Calculated properties

NiNbGe (space group P4/nmm)
functional: optB86b-vdW
density of states within about 0.2 eV of the Fermi level: 0.853 states/eV per atom

SnZnCuIr (space group I4̄m2)
functional: PBEsol
density of states within about 0.2 eV of the Fermi level: 0.393 states/eV per atom
mean Fermi velocity: 4.609 10⁵ m/s
shear modulus (Hill average): 60.15 GPa
Young's modulus (Hill average): 161.5 GPa
elastic constant C11: 220.5 GPa
elastic constant C12: 143.8 GPa